Computed values

We ran DFT-HSE06 on a substitutional Pt impurity at the Fe site (Pt(Fe)) in CaFe₆Ge₆ (#191) (1-in-18 replacement) (remark: doubtful: the run may have ended in a false, metastable or unconverged electronic or spin state) and found that its N(E) within ~0.4 eV of EF is 0.231 states/eV per atom, its spin polarization P close to the Fermi level is 3.55 %, its cell spin magnetic moment is 1.134 Bohr magnetons and its largest on-site spin moment is 2.819 Bohr magnetons.
When the (001) YPdGe₂ surface (#63) (8.5 Å thick) is calculated with DFT-PBEsol, the surface energy per unit area is 1.03 J/m².
We ran vdW-DF2 on neutral N on the As site (N(As)) in Al₄NP₂As (#8) (32-site supercell, all Δμ = 0 relative to the elemental phases) (remark: doubtful: it includes the strain energy of another functional's geometry) and found that its ΔEf is -1.13 eV.
When the (101̄0) Rh₇Ni₂ surface (#162) (7.9 Å thick) is calculated with r2SCAN+rVV10, the surface energy per unit area is 2.81 J/m².
When a substitutional Rh impurity at the Co site (Rh(Co)) in Nb₃Co (#223) (1-in-8 replacement) is calculated with DFT (LDA), the N(E) within ~0.4 eV of EF is 1.058 states/eV per atom.
We ran MS-PBEl on the (100) surface of IrIn (C2/m) (17.4 Å film) (remark: doubtful: it includes the strain energy of another functional's geometry) and found that its surface energy per unit area is 1.87 J/m².
We ran DFT-PBEsol on the (110) Mg₅La₂Y surface (#139) (7.7 Å thick) and found that its surface energy per unit area is 0.91 J/m².
When a neutral Sr vacancy in SrHfO3 (R-3c) (30-atom cell) is calculated with r2SCANh (remark: doubtful: the moment doesn't fit the electron count, so bands are partly filled on this k-mesh), the computed maximum gap around the Fermi energy is 4.545 eV, the computed electronic gap between occupied and empty levels is 0.000 eV, the cell spin magnetic moment is 1 Bohr magnetons and the largest on-site spin moment is 0.364 Bohr magnetons. Measurements on undoped SrHfO3 (cubic perovskite, Pm-3m) find a band gap of 6.1 eV.